First-principles data

* WPt<sub>4</sub>Cu<sub>3</sub>(100) slab (I4/mmm, No. 139), slab thickness = 7.8 Å: BEEF-vdW density of states N(E) averaged over approximately E<sub>F</sub> ± 0.2 eV 0.721 states/eV per atom
* ordered Zr<sub>1.5</sub>Ti<sub>1.5</sub>Au (Pmm2, No. 25), neutral gold-site vacancy (site 1 of 2), 32-atom supercell: r2SCAN+SOC density of states N(E) averaged over approximately E<sub>F</sub> ± 0.4 eV 1.058 states/eV per atom
* Li<sub>3</sub>TeF (Pm-3m, No. 221): HSE06 calculated energy gap 3.61 eV
* W2S2SeTe (P3m1), Bi substituting for Te (site 2 of 2), 1 in 6: rVV10 calculated ε(lowest unoccupied) − ε(highest occupied) 0.000 eV
* NbCo<sub>4</sub>Al<sub>5</sub>(110) slab (P4/mmm, No. 123), slab thickness = 8.0 Å: optB86b-vdW E<sub>vac</sub> − E<sub>F</sub> 4.81 eV
* Mg6IrZn (I4/mmm): HSE06 formation enthalpy -0.16 eV/atom
* 15R-zinc sulphide(11-20) slab (R3m, No. 160), slab thickness = 3.8 Å: r²SCAN EA 2.91 eV; vs measured: ZnS (cubic, F-43m): electron affinity 3.9 eV (298 K)
* Zr<sub>5</sub>Al<sub>3</sub>(101) slab (I4/mcm, No. 140), slab thickness = 9.6 Å: r²SCAN density of states N(E) averaged over approximately E<sub>F</sub> ± 0.2 eV 1.119 states/eV per atom
* Zr<sub>5</sub>Fe<sub>4</sub>Co(110) slab (P4/mmm, No. 123), slab thickness = 8.8 Å: PBEsol (remark: doubtful) spin polarization near E<sub>F</sub> -31.01 %
* La<sub>6</sub>CN<sub>2</sub>O<sub>3</sub> (C2/m, No. 12), neutral lanthanum-site vacancy (next to 3 N and 3 O), 36-atom supercell: WC density of states N(E) averaged over approximately E<sub>F</sub> ± 0.4 eV 0.204 states/eV per atom
* Au<sub>12</sub>Ag<sub>3</sub>Ga (P4/mmm, No. 123), neutral gold-site vacancy (site 3 of 5), 32-atom cell, μ<sub>i</sub> = μ<sub>i</sub>(pure element): r²SCAN defect formation energy 0.68 eV
* CaRuSn(100) slab (P4/nmm, No. 129), slab thickness = 9.0 Å: PBEsol density of states N(E) averaged over approximately E<sub>F</sub> ± 0.2 eV 0.711 states/eV per atom
* Ti<sub>4</sub>CoCu<sub>3</sub> (I4mm, No. 107): HSE06 density of states N(E) averaged over approximately E<sub>F</sub> ± 0.4 eV 0.544 states/eV per atom
* V<sub>7</sub>Fe<sub>6</sub> (R-3m, No. 166): PBEsol+SOC net magnetic moment μ 0.33 μB/atom
* MgZn<sub>2</sub>N<sub>2</sub>(11-20) slab (P-3m1, No. 164), slab thickness = 8.3 Å: HSE06 EA 4.03 eV
* InGa<sub>6</sub>P<sub>7</sub> (P1, No. 1), neutral gallium-site vacancy (site 2 of 3), 28-atom cell, μ<sub>i</sub> = μ<sub>i</sub>(pure element): HSE06 (remark: doubtful: it includes the strain energy of another functional's geometry) defect formation energy 5.20 eV